DFT results

Q: What does LC-ωPBE give for a Ge•(Si₂Ge) dangling bond near the relaxed Si<sub>0.75</sub>Ge<sub>0.25</sub>(001)/SiO<sub>2</sub> boundary (1.4 Å into the Si0.75Ge0.25 from interface 1, total charge 0, reaction: Ge• + HF → Ge-F + H) (remark: one path at one site in one model; the released atom ends up bonded, not free; not checked against measurements)?
A: The forward energy barrier is 1.95 eV, the backward barrier is 1.36 eV and the reaction energy, ΔE is 0.59 eV.

Task: estimate the HSE06 result for near-interface oxygen vacancy in a-Al<sub>2</sub>O<sub>3</sub>/a-SiO<sub>2</sub> (0.5 Å into the amorphous Al2O3 from interface 2, total charge +1, reaction: H in the O vacancy → the vacancy + H on a nearby anion) (remark: one path at one site in one model; not checked against measurements).
Answer: forward energy barrier 2.30 eV, backward barrier 1.32 eV and reaction energy, ΔE 0.98 eV